| crystal | space group | case | method | remark | result |
|---|---|---|---|---|---|
| L21 InCu2Ce | - | substitutional Ag impurity at the Cu site (AgCu), on 1 of 16 sublattice sites | HSE06 | doubtful: it includes the strain energy of another functional's geometry | energy of substitution -0.01 eV |
| Ga2Ni5Si | I4/mmm | (100) face, 9.1-Å-thick slab | HSE06 | doubtful: it includes the strain energy of another functional's geometry | specific surface energy 1.65 J/m2 |
| Sb2Te5 | - | sheet | LDA | - | CBM depth below vacuum 4.33 eV |
| D019 Co3Mo | P63/mmc | substitutional Ir impurity at the Mo site (IrMo), on 1 of 6 sublattice sites | LDA | - | N(E) within ~0.4 eV of E_F 1.193 states/eV per atom; spin polarization around the Fermi energy 1.30 %; total magnetic moment per cell 6.213 μB; maximum local spin moment 0.416 μB |
| MoVTa4 | - | (110)-oriented film, thickness ~9 Å, Ti replacing the outermost V atoms | GGA-PBEsol | - | N(E) within ~0.2 eV of E_F 1.168 states/eV per atom |
| Mo5B2P | Fmmm | C substituting for B, 1 in 8 | PET-OMAD-S (machine-learned potential) | - | energy of substitution 1.63 eV |
| β-V2O5 | - | substitutional Ir impurity at the vanadium site (Ir_V) (4-fold site), on 1 of 8 sublattice sites | vdW-DF2 | doubtful: it includes the strain energy of another functional's geometry | energy of substitution 6.92 eV |
| Fe13Ge3 | Pm-3m | substitutional Bi impurity at the Fe site (BiFe) (site 2 of 4), on 1 of 26 sublattice sites | r²SCAN | - | lattice parameter a 5.827 Å; mean dopant-site bond length (CN = 8) 2.644 Å; per-atom volume change ΔV/V_0 3.056 % |
| Al2Ru3Ti | P4/mmm | - | GGA-PBEsol | - | minimum optical phonon frequency ω_min at the Γ point (imaginary modes negative) 121.1 cm⁻¹ |
| Sc8Te11Se | C2 | - | r²SCAN | doubtful | electron effective mass 0.39 m_e |
| PbY6Ge3Si4 | P1 | - | PET-OMAD-S (machine-learned potential) | - | G_VRH 38.93 GPa; Young's modulus (Voigt–Reuss–Hill average) 100.4 GPa; highest Γ-point phonon frequency of the simulation cell 408.7 cm⁻¹; VRH Poisson's ratio 0.290; polycrystalline longitudinal elastic wave velocity v_l 4.718 km s⁻¹; transverse elastic wave velocity in the polycrystal 2.566 km s⁻¹ |
| MoHfGe | Pnma | (001) face, 4.1-Å-thick slab | r²SCAN | - | work function Φ 4.43 eV |
| chalcopyrite-type SnZnSb2 | - | substitutional vanadium impurity at the Sn site, 10% V-doped | Hartree-Fock | doubtful: the k-mesh, or the interpolation on it, may be too coarse | total magnetic moment per cell 3 μB |
| Hg3Y | P63/mmc | substitutional Ag impurity at the Hg site (AgHg), on 1 of 18 sublattice sites | TM | doubtful: it includes the strain energy of another functional's geometry | energy of substitution 0.29 eV |
| CuPS | Pnma | (010) face, 8.8-Å-thick slab | LDA | - | work function Φ 5.19 eV |
| Al3GaFe4 | Pmmm | - | PET-OMat-S (machine-learned potential) | - | enthalpy of formation -0.26 eV atom⁻¹ |
| KHBr2 | P63/mmc | (11-20) face, 5.1-Å-thick slab | r²SCAN | - | ionization potential (IP) 7.14 eV |
| NiPd2CoFe4 | P4/mmm | neutral Fe antisite on the Ni site (FeNi), 32 atoms per supercell | optPBE-vdW | - | N(E) within ~0.4 eV of E_F 1.005 states/eV per atom; spin polarization around the Fermi energy -41.09 %; total magnetic moment per cell 55.62 μB; maximum local spin moment 2.663 μB |
| Ni2RhBa2 | R-3m | - | HSE06 | - | N(E) within ~0.2 eV of E_F 0.494 states/eV per atom |
| MgY3C | Pm-3m | neutral C vacancy, 40-atom cell, from the pure elements | PET-MAD-S 1.6 (machine-learned potential) | - | E_f 1.46 eV |
| α-Sn | Fd-3m | (311) surface, 7.9 Å film, hydrogen-capped | GGA-PBEsol | - | CBM depth below vacuum 3.91 eV |
| BeZn3S4 | I-42m | - | HSE06 | - | calculated maximum bandgap in the neighbourhood of the Fermi energy 3.922 eV; calculated energy gap between occupied and unoccupied states 3.922 eV |
| CuPdYLa | F-43m | substitutional Li impurity at the Cu site (LiCu), on 1 of 8 sublattice sites | optPBE-vdW | - | N(E) within ~0.4 eV of E_F 0.808 states/eV per atom |
| InZn7Ca2 | C222 | substitutional Cd impurity at the Zn site (CdZn) (site 3 of 5), on 1 of 21 sublattice sites | GGA-PBEsol | - | N(E) within ~0.4 eV of E_F 0.431 states/eV per atom |